First-principles data

Within DFT (r2SCAN), tetragonal Ta2Ru5SiB2 [P4/mbm] is found to have an ωp of 3.26 eV, a √⟨v_F²⟩ of 4.12 ×10⁵ m/s, an interconnect figure of merit ρλ of 21.1 ×10⁻¹⁶ Ω m², a ħω_p,min of 1.74 eV, a maximum plasma frequency of 5.08 eV and a ρλ along the most favorable axis of 9.40 ×10⁻¹⁶ Ω m².